DFT results

A surface Ti atom (bonded to 5 N, and to Cl of the adsorbate; 0.1 Å above the adsorbate-free surface's top heavy atom) beside reacted ClF3 (split into Cl (on Ti) and 3 × F (on Ti)) on TiN(100) (clean surface) (coverage = 0.86/nm2) was studied in PBEsol ΔSCF on r2SCAN+rVV10 geometries (remark: its lab check passed, but had no case like this; other products may be lower), where its core-level Ti 2p3/2 binding-energy shift (relative to the substrate's own line) equals 0.56 eV.
Within RPBE ΔSCF on r2SCAN+rVV10 geometries, a surface Ti atom (bonded to 8 Si, and to O of the adsorbate; level with the adsorbate-free surface's top heavy atom; one of 2 alike) beside intact adsorbed CF3COOH on clean C54 TiSi$_2$(001) surface (coverage = 0.64/nm2) (remark: its lab check passed, but had no case like this; the thin slab distorts; the surface is metastable, as it has a lower form) is found to have a core-level Ti 2p3/2 binding-energy shift (relative to the substrate's own line) of 0.52 eV.